Computed values

r2SCAN gives GaIrLaN (#129) an average volume of lanthanum atoms by Bader partitioning of 20.6 Å3, an average volume of iridium atoms by Bader partitioning of 21.2 Å3, an average volume of gallium atoms by Bader partitioning of 11.7 Å3 and an average volume of nitrogen atoms by Bader partitioning of 16.4 Å3.
r2SCAN gives PdCuAsO₆ (#163) an average volume of copper atoms by Bader partitioning of 8.4 Å3, an average volume of palladium atoms by Bader partitioning of 10.4 Å3, an average volume of arsenic atoms by Bader partitioning of 5.9 Å3 and an average volume of oxygen atoms by Bader partitioning of 10.8 Å3.
r2SCAN+rVV10 gives TlCeAlS4 (P21/m) an average volume of thallium atoms by Bader partitioning of 30.3 Å3, an average volume of cerium atoms by Bader partitioning of 18.6 Å3, an average volume of aluminum atoms by Bader partitioning of 4.8 Å3 and an average volume of sulfur atoms by Bader partitioning of 29.6 Å3.
r2SCAN predicts that Al₅RhCa (#123) has an average volume of calcium atoms by Bader partitioning of 12.5 Å3, an average volume of rhodium atoms by Bader partitioning of 37.4 Å3 and an average volume of aluminum atoms by Bader partitioning of 15.3 Å3.
r2SCAN gives CrLiN₂ (#33) an average volume of lithium atoms by Bader partitioning of 3.3 Å3, an average volume of chromium atoms by Bader partitioning of 8.1 Å3 and an average volume of nitrogen atoms by Bader partitioning of 16.2 Å3.
r2SCAN+rVV10 predicts that C₁₅H₉BrClN₂O₃Re (#2) has an average volume of chlorine atoms by Bader partitioning of 31.2 Å3.
r2SCAN predicts that Al₈Au₄LaSi (#99) has an average volume of lanthanum atoms by Bader partitioning of 21.9 Å3, an average volume of gold atoms by Bader partitioning of 37.0 Å3, an average volume of aluminum atoms by Bader partitioning of 8.2 Å3 and an average volume of silicon atoms by Bader partitioning of 26.8 Å3.
r2SCAN predicts that AlZn₁₂Ag₆ (#148) has an average volume of silver atoms by Bader partitioning of 18.3 Å3, an average volume of zinc atoms by Bader partitioning of 14.6 Å3 and an average volume of aluminum atoms by Bader partitioning of 9.2 Å3.
r2SCAN gives AgRh₄Sc₅ (#123) an average volume of scandium atoms by Bader partitioning of 10.5 Å3, an average volume of rhodium atoms by Bader partitioning of 23.6 Å3 and an average volume of silver atoms by Bader partitioning of 25.4 Å3.
r2SCAN+rVV10 predicts that SrNaAs (#62) has an average volume of sodium atoms by Bader partitioning of 9.9 Å3, an average volume of strontium atoms by Bader partitioning of 21.9 Å3 and an average volume of arsenic atoms by Bader partitioning of 48.5 Å3.
r2SCAN predicts that Li₅SiP₃ (#9) has an average volume of lithium atoms by Bader partitioning of 3.8 Å3, an average volume of silicon atoms by Bader partitioning of 11.7 Å3 and an average volume of phosphorus atoms by Bader partitioning of 41.2 Å3.
r2SCAN+U gives VCsHP₃O₁₀ (#15) an average volume of cesium atoms by Bader partitioning of 37.1 Å3, an average volume of vanadium atoms by Bader partitioning of 7.9 Å3, an average volume of hydrogen atoms by Bader partitioning of 1.1 Å3, an average volume of phosphorus atoms by Bader partitioning of 2.9 Å3 and an average volume of oxygen atoms by Bader partitioning of 16.7 Å3.
r2SCAN gives Sn₂Mg₆Si (#71) an average volume of magnesium atoms by Bader partitioning of 7.8 Å3, an average volume of tin atoms by Bader partitioning of 59.2 Å3 and an average volume of silicon atoms by Bader partitioning of 52.5 Å3.
r2SCAN gives ZnSr₂Te₂F₂ (#115) an average volume of strontium atoms by Bader partitioning of 18.0 Å3, an average volume of zinc atoms by Bader partitioning of 16.6 Å3, an average volume of tellurium atoms by Bader partitioning of 43.1 Å3 and an average volume of fluorine atoms by Bader partitioning of 14.6 Å3.
r2SCAN predicts that Pd₃Ba₂Ge₅ (#72) has an average volume of barium atoms by Bader partitioning of 24.5 Å3, an average volume of palladium atoms by Bader partitioning of 21.3 Å3 and an average volume of germanium atoms by Bader partitioning of 19.9 Å3.
r2SCAN+rVV10 predicts that Rb₂CsI₃ (#164) has an average volume of cesium atoms by Bader partitioning of 42.0 Å3, an average volume of rubidium atoms by Bader partitioning of 31.1 Å3 and an average volume of iodine atoms by Bader partitioning of 64.4 Å3.